DFT results

With HSE06, we obtain for Mn on Ge's site in diamond-cubic Ge [Fd-3m] (at the measured lattice, charge -2, spin 5/2, about Td symmetry, nucleus: Ge with 4 Ge at 2.44 to 2.45 Å, 8.0 Å from the atom with the most spin, mean of 12 alike) (remark: the isotropic part lacks core polarization) an isotropic ⁷³Ge hyperfine coupling a of -0.60 MHz and an axial ⁷³Ge hyperfine coupling b (A∥ = a + 2b) of -0.03 MHz.

With HSE06, we obtain for a complex of substitutional aluminum on the germanium site and a vacancy on the oxygen sublattice in alpha-quartz GeO₂ (charge 0, spin 1/2, about C1 symmetry, nucleus: Ge with 3 O at 1.76 to 1.78 Å, with the most spin) (remark: the isotropic part lacks core polarization) an isotropic ⁷³Ge hyperfine coupling a of -645 MHz and an axial ⁷³Ge hyperfine coupling b (A∥ = a + 2b) of -22.3 MHz.

Calculations on the vanadium interstitial in zinc-blende Si₀.₅Ge₀.₅ (an ordered alloy, charge +2, spin 3/2, about Td symmetry, nucleus: Ge with 4 Si at 2.40 to 2.46 Å and 1 V at 2.82 Å, 2.82 Å from the atom with the most spin, mean of 6 alike) with PBEsol on HSE06 geometries (remark: the isotropic part lacks core polarization) yield an isotropic ⁷³Ge hyperfine coupling a of -0.01 MHz and an axial ⁷³Ge hyperfine coupling b (A∥ = a + 2b) of -1.39 MHz.